{"formula": "Y2Zr3Ni2", "sg": "C2/m", "xc": "DFT (r2SCAN)", "450 nm reflectance [%]": 53, "550 nm reflectance [%]": 55, "633 nm reflectance [%]": 55, "650 nm reflectance [%]": 56}
{"formula": "barium nickel arsenide (BaNi2As4)", "sg": "I4/mmm", "xc": "DFT (r2SCAN)", "average net Bader charge per Ba atom [e]": 1.42, "average net Bader charge per Ni atom [e]": -0.02, "average net Bader charge per As atom [e]": -0.34}
{"formula": "Y2Ni7", "sg": "R-3m", "xc": "DFT (r2SCAN)", "shortest Ni–Ni distance [angstrom]": 2.40, "Y–Ni nearest-neighbor distance [angstrom]": 2.80}
{"formula": "V3Fe4Zn intermetallic", "sg": "R-3m", "xc": "DFT (r2SCAN)", "Bader volume averaged over V sites [Å^3]": 10.6, "Bader volume averaged over Fe sites [Å^3]": 14.0, "Bader volume averaged over Zn sites [Å^3]": 13.0}
{"formula": "Sc3Zn3In2 intermetallic", "sg": "Cmcm", "xc": "DFT (r2SCAN)", "V_zz(In) [×10²¹ V/m²]": 8.59, "In-site field-gradient asymmetry parameter": 0.49, "absolute value of the nuclear quadrupole coupling constant of indium [MHz]": 160, "highest nuclear quadrupole resonance frequency of indium [MHz]": 26.2}
{"formula": "yttrium palladium germanide (Y2PdGe6)", "sg": "Amm2", "xc": "DFT (r2SCAN)", "Pd–Ge nearest-neighbor distance [angstrom]": 2.41, "shortest Ge–Ge distance [angstrom]": 2.47, "Y–Ge nearest-neighbor distance [angstrom]": 3.00}
{"formula": "C4H8F4O2Te", "sg": "C2/c", "xc": "r2SCAN+rVV10", "formation enthalpy [eV/atom]": -0.86}
{"formula": "sodium lead fluoride (NaPbF5)", "sg": "C2/c", "xc": "DFT (r2SCAN)", "Bader volume averaged over Na sites [Å^3]": 8.7, "Bader volume averaged over Pb sites [Å^3]": 13.3, "Bader volume averaged over F sites [Å^3]": 18.0}
{"formula": "Ta10W", "sg": "C2/m", "xc": "DFT (r2SCAN)", "unscreened Drude plasma energy [eV]": 6.62, "smallest eigenvalue of the unscreened plasma frequency tensor [eV]": 6.50, "plasmonic quality factor −ε_1/ε_2 at 633 nm": 0.27, "solar absorptivity of the opaque material [%]": 33, "T_lum (film thickness 10 nm) [%]": 39, "mean ε2 over 800–2500 nm (interband only, no Drude term)": 16}
{"formula": "CdFe2AsO4", "sg": "C2/c", "xc": "r2SCAN+U shifted to the HSE06 gap", "zero-frequency electronic refractive index": 4.05, "ion-clamped dielectric constant": 16.4, "long-wavelength birefringence": 3.409, "optical birefringence at 589 nm": 2.407, "energy at which direct absorption first reaches 1 per micrometre [eV]": 0.72, "computed blueshift of the absorption onset from the bandgap [eV]": 0.00}
{"formula": "Ni3Zn intermetallic", "sg": "I4/mmm", "xc": "DFT (r2SCAN)", "hyperbolic window width [eV]": 0.00, "mean ε2 over 800–2500 nm (interband only, no Drude term)": 44}
{"formula": "AgUBr6", "sg": "P-31m", "xc": "r2SCAN+rVV10 shifted to the HSE06 gap", "computed blueshift of the absorption onset from the bandgap [eV]": 0.02, "energy at which direct absorption first reaches 10 per micrometre [eV]": 2.54, "direct absorption coefficient at 589 nm [per μm]": 0.00, "ideal solar cell efficiency η (thickness L = 0.5 μm, direct absorption) [%]": 17.1}
{"formula": "rubidium potassium gold arsenide (RbK2Au3As2)", "sg": "R-3m", "xc": "r2SCAN+rVV10 shifted to the HSE06 gap", "real part of the refractive index at 589 nm with the electric field perpendicular to c": 4.24, "refractive index n_c at 589 nm": 3.34}
{"formula": "lead osmium oxide (PbOsO4)", "sg": "Cmcm", "xc": "DFT (r2SCAN)", "formation enthalpy [eV/atom]": -1.20}
{"formula": "strontium silver manganese chloride (SrAg2MnCl6)", "sg": "R-3", "xc": "r2SCAN+U+rVV10 shifted to the HSE06 gap", "real part of the refractive index at 589 nm with the electric field perpendicular to c": 1.83, "refractive index n_c at 589 nm": 1.81}
{"formula": "cesium manganese indium chloride (CsMnIn2Cl5)", "sg": "I4/mcm", "xc": "r2SCAN+U+rVV10", "indium 5p occupation number per atom": 0.8, "chlorine 3p occupation number per atom": 5.6, "centre of gravity of the occupied Cl 3p states with respect to the top of the valence band [eV]": -2.86}
{"formula": "magnesium zirconium nitride (MgZr2N)", "sg": "R3m", "xc": "DFT (r2SCAN)", "absolute value of the nuclear quadrupole coupling constant of nitrogen [MHz]": 0.141, "highest nuclear quadrupole resonance frequency of nitrogen [MHz]": 0.106}
{"formula": "Mg2IrAl3", "sg": "R-3m", "case": "193Ir Mössbauer spectrum", "xc": "DFT (r2SCAN)", "chemical isomer shift of Ir relative to iridium metal [mm/s]": -0.12}
{"formula": "Ba3In intermetallic", "sg": "P6_3/mmc", "xc": "DFT (r2SCAN)", "unscreened Drude plasma energy [eV]": 1.82, "smallest eigenvalue of the unscreened plasma frequency tensor [eV]": 1.44, "lowest bulk plasmon energy [eV]": 8.16, "plasmonic quality factor −ε_1/ε_2 at 633 nm": 0.17, "solar absorptivity of the opaque material [%]": 48, "T_lum (film thickness 10 nm) [%]": 38}
{"formula": "rubidium nickel oxide (Rb8Ni3O8)", "sg": "C2/m", "xc": "r2SCAN+U", "hull distance [meV/atom]": 25, "volumetric mass density [g cm⁻³]": 3.74}
{"formula": "barium silver gallium sulfide (Ba2AgGaS4)", "sg": "P2_1/c", "xc": "r2SCAN+rVV10", "m_e* at 3° from a [m_e]": 0.36, "electron mass 3° off the ab-plane normal [m_e]": 0.61, "electron mass parallel to the b-axis [m_e]": 0.75}
{"formula": "RbPbSbO4", "sg": "P2_1/m", "xc": "DFT (r2SCAN)", "density-of-states mass of conduction electrons [m_e]": 0.98, "N_c at 300 K [cm^-3]": 2.4e+19, "energy separation to the next conduction band [eV]": 0.77, "hole effective mass m_p* [m_e]": 11, "m_dh* [m_e]": 20, "300 K effective density of valence-band states N_V [cm^-3]": 2.3e+21}
{"formula": "MgMnPtO6", "sg": "P-31c", "xc": "DFT (r2SCAN)", "atomic volume [Å³/atom]": 9.8}
{"formula": "MgWRh6 intermetallic", "sg": "P4/mmm", "xc": "DFT (r2SCAN)", "modulus of rigidity [GPa]": 135, "Young's modulus of elasticity [GPa]": 340, "Poisson's ratio": 0.27, "volumetric mass density [g cm⁻³]": 12.1, "bulk modulus −V(∂P/∂V) [GPa]": 241, "universal anisotropy index A^U": 0.68}